Simulation summary

Task: estimate the DD-r2SCAN result for a C dopant on an O site in hexagonal La2O3 (total spin moment of 2 μB in the +2 charge state and 1 μB in the +1 charge state) (remark: one charge is never the lowest (negative U)).
Answer: double donor level (2+/+) above Ev 3.51 eV and double donor level (2+/+) below Ec 2.52 eV

Task: estimate the HISS result for Fe on Mg's site in MgO (space group Fm-3m) (net spin 4 μB at charge +2 and 5 μB at charge +1) (remark: this method missed its lab check).
Answer: double donor level (2+/+) above Ev 0.39 eV and double donor level (2+/+) below Ec 7.42 eV
Measurements on MgO (Fm-3m) find a defect level below the conduction band of 3.3 eV (single crystal, for Fe, donor, Fe2+/Fe3+ on Mg site, high-temperature conductivity).

Q: What does HISS give for a Ga vacancy defect next to an In dopant on a Ga site in GaN (total magnetic moment 2 μB for q = -1 and 1 μB for q = -2, metastable configuration at q = -2) (remark: this method missed its lab check)?
A: The double acceptor level (-/2-) above Ev is 2.30 eV and the double acceptor level (-/2-) below Ec is 1.76 eV.

Task: estimate the HSE06 result for a P dopant on a C site next to a N dopant on a C site in 4H-SiC (lowest-energy configuration for each charge state) (remark: its two charges lie on unlike sites or axes; not checked against measurements).
Answer: donor level (+/0) above Ev 2.65 eV, pressure dependence of the (+1/0) level above EV, d(ET − EV)/dP 6 meV/GPa and d(EC − ET)/dp, +1/0 level -4 meV/GPa

Q: What does r2SCAN give for a Ge dopant on an Al site next to a C dopant on an O site in alpha-Al2O3 (lowest-energy configuration for each charge state) (remark: not checked against measurements)?
A: The acceptor level (0/-) above Ev is 3.71 eV, the pressure dependence of the (0/-1) level above EV, d(ET − EV)/dP is 13 meV/GPa and the d(EC − ET)/dp, 0/-1 level is 37 meV/GPa.

Task: estimate the HSE06 result for Cl_ads on the S surface of free-standing monolayer 2H-WSSe (Janus) (remark: such values missed their lab check).
Answer: donor level (+/0) above Ev 0.37 eV, donor level (+/0) below Ec 1.87 eV, defect level ε(+1/0) with respect to the vacuum level -5.44 eV, acceptor level (0/-) above Ev 1.40 eV, acceptor level (0/-) below Ec 0.84 eV and defect level ε(0/-1) with respect to the vacuum level -4.41 eV

Q: What does HSE06 give for Ga on Hf's site next to Ti on Hf's site in HfZrO4 (space group Pc) (an ordered alloy, in its lowest form at each charge) (remark: the pair may not be bound; not checked against measurements)?
A: The triple acceptor level (2-/3-) above Ev is 5.22 eV, the pressure dependence of the (-2/-3) level above EV, d(ET − EV)/dP is 28 meV/GPa and the d(EC − ET)/dp, -2/-3 level is -17 meV/GPa.

Task: estimate the rev-vdW-DF2 result for an adatom of K on free-standing pentagonal monolayer PdSe2 (remark: such values missed their lab check).
Answer: donor level (+/0) above Ev 0.86 eV, donor level (+/0) below Ec 0.53 eV, defect level ε(+1/0) with respect to the vacuum level -4.73 eV, acceptor level (0/-) above Ev 1.56 eV, acceptor level (0/-) below Ec -0.17 eV and defect level ε(0/-1) with respect to the vacuum level -4.04 eV

Q: What does DD-r2SCAN give for Li at an interstitial site next to a Ti dopant on a Hf site in monoclinic HfO2 (space group P2_1/c, No. 14) (lowest-energy configuration for each charge state) (remark: not checked against measurements)?
A: The donor level (+/0) above Ev is 3.69 eV, the pressure dependence of the (+1/0) level above EV, d(ET − EV)/dP is 14 meV/GPa and the d(EC − ET)/dp, +1/0 level is -6 meV/GPa.

Task: estimate the r2SCAN result for a C dopant on an O site in ZnO (total magnetic moment 1 μB for q = +3 and 0 μB for q = +2, metastable configuration at q = +3) (remark: one charge is never the lowest (negative U); this method missed its lab check).
Answer: triple donor level (3+/2+) above Ev 0.08 eV and triple donor level (3+/2+) below Ec 1.18 eV

Q: What does HISS give for a Rh dopant on a Ga site in GaAs (total spin moment of 1 μB in the +1 charge state and 2 μB in the 0 charge state) (remark: the spin is unsure; this method missed its lab check)?
A: The donor level (+/0) above Ev is 0.36 eV and the donor level (+/0) below Ec is 1.36 eV.

Task: estimate the r2SCAN result for a Zn dopant on an Al site next to a Ti dopant on an Al site in AlN (lowest-energy configuration for each charge state) (remark: not checked against measurements).
Answer: donor level (+/0) above Ev 0.08 eV, pressure dependence of the (+1/0) level above EV, d(ET − EV)/dP 0 meV/GPa and d(EC − ET)/dp, +1/0 level 42 meV/GPa

Q: What does r2SCAN+rVV10 with HSE06 band edges give for Ti at an interstitial site in stibnite Sb2S3 (space group Pnma, No. 62) (remark: a lower state may be missing; less sure for a partly filled d or f shell; a charge may not be stable; the guest may have taken a host atom's site)?
A: The transition level (0/2-) above Ev is 1.55 eV and the transition level (0/2-) below Ec is 0.28 eV.

Task: estimate the r2SCAN result for an Al dopant on an Y site in cubic Y2O3 (space group Ia-3, No. 206) (Y site surrounded by 6 O atoms averaging 2.28 Å away, m_tot(q = 0) = 0 μB, m_tot(q = -1) = 1 μB) (remark: this method missed its lab check).
Answer: acceptor level (0/-) above Ev 4.51 eV and acceptor level (0/-) below Ec 0.16 eV

Task: estimate the r2SCAN+rVV10 with HSE06 band edges + a polaron self-interaction correction result for a La dopant on a Ge site in cristobalite-like GeSe2 (space group I-42d, No. 122) (remark: less sure for a partly filled d or f shell; a charge may not be stable; this method missed its lab check).
Answer: donor level (+/0) above Ev 0.79 eV and donor level (+/0) below Ec 1.59 eV

Q: What does HSE06 give for a Nb dopant on a B site in cubic BAs (remark: less sure for a partly filled d or f shell)?
A: The donor level (+/0) above Ev is 0.69 eV, the donor level (+/0) below Ec is 1.13 eV, the acceptor level (0/-) above Ev is 1.19 eV and the acceptor level (0/-) below Ec is 0.64 eV.